formula; space group; system; experiment; method; remark; result
CuPt-ordered In2PAs; R3m; (11-20) surface, 6.3 Å film; -; HSE06@PBE; -; calculated minimum direct energy gap 1.461 eV
trigonal CoAgCu2Al6; P3m1, #156; copper-site cadmium (next to 3 Ag and 8 Al), 1 of 6 replaced; -; PBEsol; -; DOS within ~0.4 eV of E_F 0.244 states/eV per atom
(11-20) wurtzite aluminium phosphide surface; -; slab thickness = 3.9 Å; bulk AlP (F-43m): smallest direct gap 3.6 eV (298 K); PBE0@PBE; -; calculated minimum direct energy gap 3.911 eV
GeSi3; R-3; As substituting for Ge, 1 in 8; -; PBE; -; DOS within ~0.4 eV of E_F 0.190 states/eV per atom
monoclinic Hf3ZrS8; C2/m, #12; sulfur-site bromine (site 1 of 4), 6.25% Br doping; -; PBE+D3(BJ); doubtful; "net spin magnetic moment per cell 0.275 μB; maximum site-projected spin moment 0.038 μB"
monoclinic Al3As2Sb; Cm, #8; -; -; PBEsol; -; "cell parameter a 7.150 Å; unit cell dimension b 12.39 Å; cell parameter along the c axis 4.129 Å"
orthorhombic SnGeSeTe; Pmc2_1, #26; -; -; HSE06@PBE; -; calculated band gap E_g 0.96 eV
monoclinic Hf2Ti3MoN6; Cm, #8; -; -; PBE; doubtful: it includes the strain energy of another functional's geometry; formation enthalpy -1.66 eV atom⁻¹
monoclinic NbWSe4; Cm, #8; sheet, 1-layer; -; r²SCAN+D3(BJ); -; "⟨d_NN⟩ 2.545 Å; thickness d from the bottommost to the topmost atom 3.395 Å; cell parameter a 3.388 Å; unit cell dimension b 5.870 Å"
monoclinic PbZnO2; P2_1/m, #11; -; -; r²SCAN; -; cell volume per atom 16.8 Å^3/atom
(100) tetragonal LaPt2Si2 surface; P4/nmm, #129; slab thickness = 4.3 Å; -; PBE; -; E_vac − E_F 3.92 eV
(100) tetragonal TiNbO4 surface; I-4m2, #119; slab thickness = 7.8 Å; -; LDA; -; E_vac − E_F 4.14 eV
trigonal TiSSe; P3m1, #156; -; -; LDA; -; "DOS within ~0.2 eV of E_F 0.268 states/eV per atom; average Fermi velocity 3.714 10⁵ m/s"
trigonal Mg2VBr6; P-31m, #162; magnesium-site cadmium, 1 of 6 replaced; -; PBEsol; -; "cell parameter a 6.579 Å; cell parameter along the c axis 5.946 Å; mean distance between the dopant and its 6 nearest neighbours 2.740 Å; ΔV_atom/V_atom 1.235 %"
orthorhombic V2TaNbO8; Imm2, #44; -; -; PET-OMat-S (machine-learned potential); -; cell volume per atom 11.6 Å^3/atom
(10-10) trigonal RuIr surface; P-3m1, #164; slab thickness = 9.4 Å; -; LDA (VWN); doubtful: it includes the strain energy of another functional's geometry; surface energy per unit area 3.39 J/m²
Al2CO; Ima2; (010) surface, 7.8 Å film; -; PBE; -; E_vac − E_VBM 4.19 eV
In2Ga3Sb5; Imm2; (100) surface, 8.9 Å film; -; HSE06; -; E_vac − E_VBM 4.97 eV
(100) tetragonal Cd3SeTe2 surface; I-4m2, #119; slab thickness = 9.0 Å; -; HSE06@PBE; -; E_vac − E_VBM 5.76 eV
LiRuGa2; -; (110) film, approximately 11 Å thick, with Si on the outermost Ga sites; -; LDA; -; calculated band gap E_g 0.00 eV
orthorhombic CrTaSe4; Pmn2_1, #31; sheet, 1-layer; -; rev-vdW-DF2; -; net magnetic moment μ 0.43 μ_B/atom
tetragonal TaVC2; P4/mmm, #123; -; -; PET-OMAD-S (machine-learned potential); -; formation enthalpy -0.56 eV atom⁻¹
GeSi7; C2/m; neutral Ge vacancy, 32-atom cell; -; PBEsol; doubtful: the cell, or its vacuum, may be too small for this result; "calculated width of the largest electronic gap close to E_F 0.435 eV; calculated electronic gap between occupied and empty levels 0.435 eV"
orthorhombic SrZrPd4Ga4; Cmm2, #35; palladium-site silver (site 2 of 3), 1 of 12 replaced; -; PBE; -; DOS within ~0.4 eV of E_F 0.585 states/eV per atom